Calculated properties

the reaction B2* → 2 B* on Al/Co-terminated CoAl(110) / harmonic transition-state theory on RPBE//rev-vdW-DF2 (remark: the surface itself rearranges; the saddle has no imaginary mode on a rigid slab) / log10(k_f/s⁻¹) at 200 °C: 13.0 / log10(k_f/s⁻¹) at 300 °C: 13.1 / log10(k_f/s⁻¹) at 400 °C: 13.1
an extra Mo atom in amorphous Zr2Al2O7, charge +2, mean over cells' lowest sites / r2SCAN (remark: a learned potential made the glass) / Bader partial charge of molybdenum: 1.54 e / net spin magnetization: 2 μ_B